Computed values

| formula | method | remark | relative contribution of Ga orbitals to the top valence state [%] | relative contribution of Sn orbitals to the top valence state [%] | relative contribution of O orbitals to the top valence state [%] |
|---|---|---|---|---|---|
| amorphous Ga–Sn mixed oxide, Ga:Sn = 1:1 in at.% | hybrid DFT (HSE06) | a learned potential made the glass; not checked against measurements | 3 | 2 | 96 |